Compound  Space group  Case  Functional  Result
BiNaF6(001)  Fm-3m  4.3 Å thick film  HSE06@PBE  electron affinity 6.06 eV
InC(0001)  P6_3/mmc  10.0 Å thick film  WC  work function 4.28 eV
MgNSe3  R-3  atomically thin sheet, layer number N = 1  PBE+D3(BJ)  cleavage energy 0.44 J/m²
NiLaBP(100)  P4/nmm  6.0 Å thick film  DFT (r2SCAN)  density of states within about 0.2 eV of the Fermi level 0.529 states/eV per atom